According to DFT-LDA, a sheet of CdPSe3 (space group R-3) (2 layers) has an electron affinity of 4.53 eV.
According to hybrid DFT (HSE06), a 2D sheet of Sn₂SSe (remark: doubtful: the k-points may have missed a band edge, or a crossing of bands) has an electron affinity of 3.02 eV.
According to DFT (PBEsol), Si₃CGe₂(11-20) (space group P3m1, trigonal) (film thickness 3.6 Å) has an electron affinity of 4.41 eV.
At the rev-vdW-DF2 level, HgAg₂SiTe₄(100) (space group I-42m, tetragonal) (film thickness 15.7 Å) shows an electron affinity of 4.70 eV.
According to DFT-LDA, Al₄GeO₈(001) (space group C2/m, monoclinic) (film thickness 22.7 Å) has an electron affinity of 4.73 eV.
At the optB88-vdW level, Al₄GaAs₅(010) (space group Cm, monoclinic) (film thickness 6.0 Å) shows an electron affinity of 5.04 eV.
At the DFT (PBE) level, γ-lithium metaaluminate(001) (film thickness 9.4 Å) shows an electron affinity of 2.48 eV.
According to PW91, the (110) surface of CdZnTe2 (space group I-42d) (11.1 Å film) has an electron affinity of 3.71 eV.